With TASK, we obtain for CsRbAgP (cesium rubidium silver phosphide) (space group P2₁/m, monoclinic) (remark: doubtful) an effective mass of electrons of 0.47 m0.
Calculations on Ba₂TlSbO₆ (space group Fm-3m, cubic) ((001) in-plane biaxial strain of -4.5%) with HSE06 yield a density of 8.226 g/cc, a ⟨dNN⟩ of 2.140 Å, a shortest Tl nearest-neighbour distance of 2.085 Å, a longest Tl–X distance (X = first-shell neighbor) of 2.371 Å and an out-of-plane strain ε⊥ for the (001) orientation of 4.057 %.
Calculations on NaCu₂VS₄ (sodium copper vanadium sulfide) (space group P-42m, tetragonal) with PBE0 yield a theoretical minimum direct band gap of 2.954 eV.
Calculations on Mg₂Ti₂Ir₂InAl (space group P-4m2, tetragonal) ((001) in-plane biaxial strain of +1%) with HSE06 yield an out-of-plane strain ε⊥ for the (001) orientation of -1.347 %.
Calculations on Mg₂Sn₂P₃Sb (space group C2, monoclinic) with r²SCAN yield a density of 3.839 g/cc, a ⟨dNN⟩ of 2.564 Å, a unit-cell parameter a of 13.22 Å, a b-axis lattice constant of 6.015 Å, a c of 6.102 Å and a β (conventional cell) of 116.8 deg.
With MVS, we obtain for D022 niobium trialuminide an optical reflectivity at a wavelength of 589 nm of 53.64 %, a refractive index n (λ = 589 nm) of 4.463, an absorption index k at 589 nm of 2.943, a refractive index n (λ = 193 nm) of 2.347 and an absorption index k at 193 nm of 3.181.
Calculations on HfVBr₆ (hafnium vanadium bromide) (space group P-31m, trigonal) (moments aligned in the same direction) with r2SCANh yield a net magnetic moment μ of 0.38 Bohr magnetons per atom.
Calculations on Li₆PO₅I (space group F-43m, cubic) ((001) in-plane biaxial strain of +3%) with MS0 yield a hole effective mass mh* harmonically averaged over directions of 3.048 m0, an energy relative to the unstrained structure of 6.315 meV/atom and a mean in-plane stress (negative in compression) of 3.638 GPa.
With N12, we obtain for BaAl₂PbO₆ (barium aluminum lead oxide) (space group R-3, rhombohedral) a lowest Γ-point phonon frequency excluding acoustic modes (imaginary reported as negative) of 71.89 cm⁻¹.
Calculations on Hf5Pt3 (space group P4/mmm) with PET-OMat-S (machine-learned potential) yield a bulk modulus B0 of 152 GPa.
With HSE06, we obtain for SnZnHf₂O₆ (tin zinc hafnium oxide) (space group R3, rhombohedral) a theoretical minimum direct band gap of 4.428 eV and a median photon energy of the optical transitions of 8.733 eV.
With HSE06, we obtain for Zr₂NiS₄ (zirconium nickel sulfide) (space group Cm, monoclinic) a theoretical band gap of 0.79 eV.